formula & system & functional & PL band width W(300 K) for electron capture by the 0 state [eV] \\
\hline
orpiment (As$_{2}$S$_{3}$) & Sn atom occupying an As lattice site, site 4e at 0.38 0.18 0.01 & r²SCAN+rVV10 with HSE06 band edges & 0.37 \\